formula, theory, work of separation [J/m²], shortest distance across [Å], interface dipole [eV]
cubic ZnSe(110) on a tetragonal AlGaAs2(100) [zincblende (110)] substrate, r2SCAN+rVV10, 1.55, 2.40, -0.10